DFT results

CsCl-type RuSi
functional: WC
mean density of states in a window of roughly ±0.2 eV centred on EF: 0.118 states/eV per atom

LaCo2GeSi (I4mm), -1.5% biaxial strain in the (110) plane
functional: revPBE
mean density of states in a window of roughly ±0.2 eV centred on EF: 0.841 states/eV per atom

LiVO2 (#160)
functional: DFT (PBE)
remark: doubtful
mean density of states in a window of roughly ±0.2 eV centred on EF: 0.544 states/eV per atom
mean carrier speed at the Fermi energy: 2.684 10⁵ m/s

Ni3Al (Pmmn), on the lattice of Cu3Al
functional: DFT-LDA
mean density of states in a window of roughly ±0.2 eV centred on EF: 1.349 states/eV per atom

CoNi2Cu (#10)
functional: DFT (PBEsol)
mean density of states in a window of roughly ±0.2 eV centred on EF: 1.286 states/eV per atom
mean carrier speed at the Fermi energy: 2.447 10⁵ m/s
degree of spin polarisation around EF: -72.86 %
largest on-site spin moment: 1.729 Bohr magnetons

Pt3PdSi4 (Pm), +2.25% biaxial strain in the (010) plane, other dimensions held
functional: DFT (PBE)
mean density of states in a window of roughly ±0.2 eV centred on EF: 0.252 states/eV per atom
energy difference ΔE with respect to the unstrained lattice: 16.30 meV/atom
mean in-plane stress σ∥ (positive = tensile): 7.103 GPa

CrTaN2 (#166), at the lattice parameters of CrMoN2
functional: DFT (PBEsol)
mean density of states in a window of roughly ±0.2 eV centred on EF: 0.522 states/eV per atom
mean carrier speed at the Fermi energy: 4.778 10⁵ m/s
degree of spin polarisation around EF: 19.31 %
largest on-site spin moment: 2.169 Bohr magnetons

BaAlSi (P-6m2), -0.5% biaxial strain in the (0001) plane
functional: r²SCAN+D3(BJ)
mean density of states in a window of roughly ±0.2 eV centred on EF: 0.460 states/eV per atom
mean carrier speed at the Fermi energy: 4.958 10⁵ m/s
energy difference ΔE with respect to the unstrained lattice: 0.615 meV/atom
mean in-plane stress σ∥ (positive = tensile): -0.754 GPa

Cr2VTe4 (#12)
functional: DFT-LDA
mean density of states in a window of roughly ±0.2 eV centred on EF: 0.650 states/eV per atom
degree of spin polarisation around EF: 31.02 %
largest on-site spin moment: 2.907 Bohr magnetons

Ba2Zr2N3F3 (#99)
functional: revTPSS
remark: doubtful: the k-mesh, or the interpolation on it, may be too coarse
mean density of states in a window of roughly ±0.2 eV centred on EF: 0.132 states/eV per atom

Ta3V3C2N (#143)
functional: r2SCAN meta-GGA
mean density of states in a window of roughly ±0.2 eV centred on EF: 0.410 states/eV per atom

ZrPtSi2 (#31), at the lattice parameters of ZrNiSi2
functional: DFT (PBE)
mean density of states in a window of roughly ±0.2 eV centred on EF: 0.241 states/eV per atom

LaHfCoAu (#38)
functional: r2SCAN meta-GGA
mean density of states in a window of roughly ±0.2 eV centred on EF: 0.755 states/eV per atom
mean carrier speed at the Fermi energy: 3.645 10⁵ m/s

MoReS2Se2 (P-6m2)
functional: PBE+D3(BJ)
mean density of states in a window of roughly ±0.2 eV centred on EF: 0.462 states/eV per atom
degree of spin polarisation around EF: 11.73 %
largest on-site spin moment: 0.370 Bohr magnetons

Sr2TaSnO6 (#123)
functional: r²SCAN+rVV10
remark: doubtful
mean density of states in a window of roughly ±0.2 eV centred on EF: 0.233 states/eV per atom

ZnGeN2 (#187), external pressure of 3 GPa
functional: PBE+D3(BJ)
remark: doubtful
mean density of states in a window of roughly ±0.2 eV centred on EF: 0.327 states/eV per atom

FeTi2S2Se2 (#12), external pressure of 10 GPa
functional: RPBE
mean density of states in a window of roughly ±0.2 eV centred on EF: 0.465 states/eV per atom

Cu2NiSn (Amm2)
functional: r2SCAN meta-GGA
mean density of states in a window of roughly ±0.2 eV centred on EF: 0.415 states/eV per atom

PtPd3Ge4 (#6), ε_biax = -1% in the (001) plane
functional: MS2
mean density of states in a window of roughly ±0.2 eV centred on EF: 0.292 states/eV per atom

Ti3Se5Te (P3m1), on the lattice of Hf3Se5Te
functional: r²SCAN+D3(BJ)
remark: doubtful
mean density of states in a window of roughly ±0.2 eV centred on EF: 0.157 states/eV per atom

ordered Al2Se1.5Te1.5 (#10), ε_biax = +1.5% in the (001) plane
functional: PBE+D3(BJ)
mean density of states in a window of roughly ±0.2 eV centred on EF: 0.164 states/eV per atom
energy difference ΔE with respect to the unstrained lattice: 3.665 meV/atom
mean in-plane stress σ∥ (positive = tensile): 1.721 GPa

TiVO4 (#119), ε_biax = +3.6% in the (001) plane
functional: DFT-LDA
mean density of states in a window of roughly ±0.2 eV centred on EF: 0.553 states/eV per atom
degree of spin polarisation around EF: 79.48 %
largest on-site spin moment: 0.565 Bohr magnetons
energy difference ΔE with respect to the unstrained lattice: 29.24 meV/atom
mean in-plane stress σ∥ (positive = tensile): 12.46 GPa

CrMnO4 (Cmmm), at 15 GPa
functional: DFT (PBEsol)
mean density of states in a window of roughly ±0.2 eV centred on EF: 0.374 states/eV per atom
degree of spin polarisation around EF: -64.24 %
largest on-site spin moment: 2.314 Bohr magnetons

HfTa3C2N2 (#156)
functional: DFT (PBE)
mean density of states in a window of roughly ±0.2 eV centred on EF: 0.442 states/eV per atom

HfPtSe2Te2 (#6), -4.5% equibiaxial strain in (100), other strain components zero
functional: PBE+D3(BJ)
mean density of states in a window of roughly ±0.2 eV centred on EF: 0.339 states/eV per atom
energy difference ΔE with respect to the unstrained lattice: 42.82 meV/atom
mean in-plane stress σ∥ (positive = tensile): -6.725 GPa

Ni3Sn2Sb2 (Cm)
functional: DFT-LDA
mean density of states in a window of roughly ±0.2 eV centred on EF: 0.401 states/eV per atom

half-Heusler MgAgSb, ε_biax = -1.2% in the (001) plane
functional: DFT (PBE)
mean density of states in a window of roughly ±0.2 eV centred on EF: 0.161 states/eV per atom
mean carrier speed at the Fermi energy: 7.075 10⁵ m/s

fcc Cu
functional: rev-vdW-DF2
mean density of states in a window of roughly ±0.2 eV centred on EF: 0.296 states/eV per atom
mean carrier speed at the Fermi energy: 11.08 10⁵ m/s

AuCoAs (P-62m), at 7.5 GPa
functional: DFT (PBE)
mean density of states in a window of roughly ±0.2 eV centred on EF: 0.921 states/eV per atom
degree of spin polarisation around EF: -57.58 %
largest on-site spin moment: 0.911 Bohr magnetons

ScHf5 (P-62m), at 2 GPa
functional: r2SCAN meta-GGA
mean density of states in a window of roughly ±0.2 eV centred on EF: 0.600 states/eV per atom

WTiO4 (Cmmm), at 2 GPa
functional: optB88-vdW
mean density of states in a window of roughly ±0.2 eV centred on EF: 0.635 states/eV per atom

ZrHfN (Pmn21)
functional: DFT (PBE)
mean density of states in a window of roughly ±0.2 eV centred on EF: 0.456 states/eV per atom